Simulation summary

hydroxylated monoclinic HfO2(-111), with 2.3 terminal OH and 2.3 bridging OH per nm², surface Hf atom (bonded to 6 O, and to N of the adsorbate; 1.8 Å below the adsorbate-free surface's top heavy atom; one of 2 alike) beside the adsorbed product of the step O-Hf(NEtMe)3* + O3 → O-Hf(NEtMe)2(NMeCHMe-OOOH)* (earlier: Hf(NEtMe)4 binds at O-H and loses NEtMe as HNEtMe), coverage 0.76 per nm² / HSE06 ΔSCF on r2SCAN+rVV10 geometries (remark: its lab check passed, but had no case like this; its calibration, in a metal, may not carry over; the product may have lower forms; less sure for a transition metal in a compound) / Hf 4f7/2 BE (vs. E_vac of the adsorbate-free surface, one-point calibration to experiment) 21.35 eV